DFT results

| Formula | Symmetry | Case | Method | Remark | Result |
|---|---|---|---|---|---|
| Hf₃NiGe₂(100) surface | No. 62 | t_film = 10.6 Å | HSE | doubtful: it includes the strain energy of another functional's geometry | surface energy 1.95 J/m2 |
| WP2 | C2/m | (010) surface, 9.4 Å film | SOGGA | - | work function 4.83 eV |
| RuFe₂Al₃(110) surface | No. 123 | t_film = 4.1 Å | HISS | - | calculated band gap 0.00 eV |
| Cs₄CaF₅(001) surface | No. 87 | t_film = 9.0 Å | GGA-PBEsol | - | work function 1.77 eV |
| Fr₃As | No. 194 | neutral interstitial O atom (Oᵢ), 24 atoms per supercell | HSE | - | density of states within about 0.4 eV of the Fermi level 0.947 states/eV per atom |
| AsSeCl | No. 12 | 2D form, 2 ML | HSE06+D3 | - | mean distance to the nearest neighbour 2.527 Å; height between the outermost atoms 9.714 Å; mean spacing of the layers 6.359 Å |
| Ag3SiTe4 | Pmn21 | - | MACE-MPA-0 (machine-learned potential) | without LO-TO splitting | highest zone-center phonon frequency 308 cm-1 |
| Sr₂IrAuIn₄ | No. 38 | - | BEEF-vdW | doubtful: it includes the strain energy of another functional's geometry | formation energy -0.43 eV/atom |